First-principles data

[r2SCAN+rVV10] CO/graphene (freestanding), coverage 0.77 per nm², intact: nearest nonbonded approach of adsorbate C to surface C = 3.25 Å, largest change in C-O bond length on adsorption = 0.001 Å